Calculated properties

crystal & system & method & remark & ΔE_diss(0 K) [eV] \\
\hline
removal of one neutral fluorine atom from gaseous SiHF2Cl⁻ to leave SiHFCl⁻ & - & ωB97M-V//ωB97X-D3(BJ) & not checked against measurements; the ion is at best metastable & 4.49 \\
the gas-phase dissociation WMe⁻ → W⁻ + CH3 & - & ωB97M-V//ωB97X-D3(BJ) & not checked against measurements & 2.56 \\
F⁻ formation from gas-phase TeO2F2⁻ by neutral loss of TeO2F & - & ωB97M-V//ωB97X-D3(BJ) & not checked against measurements; unsure, as CCSD(T) disagrees & 3.38 \\
gas-phase dissociation GaMeEt⁺ → GaEt⁺ + CH3 & - & ωB97M-V//ωB97X-D3(BJ) & not checked against measurements & 2.99 \\
gas-phase fragmentation of the ScS anion to S⁻ and neutral Sc & - & ωB97M-V//ωB97X-D3(BJ) & not checked against measurements & 4.10 \\
the gas-phase dissociation PtBr2(CO)⁺ → PtBr2 + CO⁺ & - & ωB97M-V//ωB97X-D3(BJ) & not checked against measurements & 6.26 \\
unimolecular decomposition of the free LuOF cation to F + LuO⁺ & - & ωB97M-V//ωB97X-D3(BJ) & not checked against measurements & 4.14 \\
gas-phase dissociation Ru(OMe)3⁺ → Ru(OMe)2 + OCH3⁺ (rearranged) & - & ωB97M-V//ωB97X-D3(BJ) & not checked against measurements & 2.17 \\
Al(CF3)⁺(g) → Al(g) + CF3⁺(g) & - & ωB97M-V//ωB97X-D3(BJ) & not checked against measurements & 3.51 \\
gas-phase dissociation HfCl3(acac)⁺ → HfCl3 + acac⁺ (rearranged) & acac: acetylacetonato & ωB97M-V//ωB97X-D3(BJ) & not checked against measurements & 4.69 \\
gas-phase dissociation Se(OMe)2⁻ → Se(OMe)⁻ + OCH3 & - & ωB97M-V//ωB97X-D3(BJ) & not checked against measurements & 1.30 \\
loss of OH from gas-phase IrO(OH)⁺ to form IrO⁺ & - & ωB97M-V//ωB97X-D3(BJ) & not checked against measurements & 4.07 \\
Br⁻ formation from gas-phase AlBr3(C2H4)⁻ by neutral loss of AlBr2(C2H4) & - & ωB97M-V//ωB97X-D3(BJ) & not checked against measurements & 2.36 \\
the gas-phase dissociation SiF2Cl⁻ → SiF2⁻ + Cl & - & ωB97M-V//ωB97X-D3(BJ) & not checked against measurements & 5.04 \\
unimolecular decomposition of the free ZrBr3 cation to Br + ZrBr2⁺ & - & ωB97M-V//ωB97X-D3(BJ) & not checked against measurements & 3.88 \\
gas-phase dissociation GaMe(OtBu)⁺ → GaMe + OtBu⁺ (rearranged) & - & ωB97M-V//ωB97X-D3(BJ) & not checked against measurements & 1.88 \\
the gas-phase dissociation (CF3)2CHOH⁺ → CF3CHCF3 + OH⁺ & parent molecule: hexafluoroisopropanol & ωB97M-V//ωB97X-D3(BJ) & not checked against measurements & 5.72 \\
the gas-phase dissociation ZnHEt⁺ → ZnH + C2H5⁺ & - & ωB97M-V//ωB97X-D3(BJ) & not checked against measurements & 2.07 \\
reaction InCl2(AsH3)⁺(g) → InCl2(g) + AsH3⁺(g) & - & ωB97M-V//ωB97X-D3(BJ) & not checked against measurements & 3.04 \\
the gas-phase dissociation CrOBr⁺ → CrBr + O⁺ & - & ωB97M-V//ωB97X-D3(BJ) & not checked against measurements; a ground state's spin is unsure & 9.18 \\
gas-phase dissociation Se(iPr)⁻ → Se⁻ + iPr & - & ωB97M-V//ωB97X-D3(BJ) & not checked against measurements & 2.36 \\
gas-phase dissociation Ni(OAc)⁺ → Ni + OAc⁺ (rearranged) & - & ωB97M-V//ωB97X-D3(BJ) & not checked against measurements & 3.79 \\
the gas-phase dissociation WF5(OiPr)⁺ → WF4(OiPr)⁺ + F & - & ωB97M-V//ωB97X-D3(BJ) & not checked against measurements; the ion is at best metastable & 1.97 \\
Br⁻ formation from gas-phase NbBr5⁻ by neutral loss of NbBr4 & - & ωB97M-V//ωB97X-D3(BJ) & not checked against measurements; far from the other functionals & 2.27 \\
removal of one neutral chlorine atom from gaseous WCl5(OH)⁻ to leave WCl4(OH)⁻ & - & ωB97M-V//ωB97X-D3(BJ) & not checked against measurements; far from the other functionals & 2.80 \\
gas-phase dissociation RuEt(CO)2⁺ → Ru(CO)2⁺ + C2H5 & - & ωB97M-V//ωB97X-D3(BJ) & not checked against measurements & 2.85 \\
F⁺ elimination from SiOF⁺ in vacuum to yield SiO & - & ωB97M-V//ωB97X-D3(BJ) & not checked against measurements & 10.84 \\
reaction Mo(CO)4(OH2)⁺(g) → Mo(CO)4(g) + H2O⁺(g) & - & ωB97M-V//ωB97X-D3(BJ) & not checked against measurements; far from the other functionals & 6.26 \\
gas-phase dissociation AlCpH2⁻ (rearranged) → AlCpH⁻ (rearranged) + H & - & ωB97M-V//ωB97X-D3(BJ) & not checked against measurements; the ion is at best metastable & 2.19 \\
unimolecular decomposition of the free SiF(OH) cation to F + Si(OH)⁺ & - & ωB97M-V//ωB97X-D3(BJ) & not checked against measurements & 3.10 \\
gas-phase dissociation MoO2(NMe2)2⁺ → MoO(NMe2)2⁺ + O & - & ωB97M-V//ωB97X-D3(BJ) & not checked against measurements & 4.86 \\
gas-phase dissociation Ir(CO)(CNMe)⁺ → Ir(CO)⁺ + CNMe & CNMe: methyl isocyanide & ωB97M-V//ωB97X-D3(BJ) & not checked against measurements; a ground state's spin is unsure; the ion may have a lower form & 3.17 \\